First-principles data

- substrate-free ultrathin film of anatase-type TiO<sub>2</sub> (parent space group I41/amd, (101) orientation, 6 cation layers), 2×1 cell, bare, doped with 1 Ce for Ti per 39 Å² cell, dopants in the outermost cation layer: r2SCAN+rVV10 (remark: not checked against measurements) mean effective coordination number of Ce 4.8, mean bond length of Ce 2.150 Å, mean Bader charge of Ce 2.35 e, mean change in the bond vectors far from the dopants 0.01 Å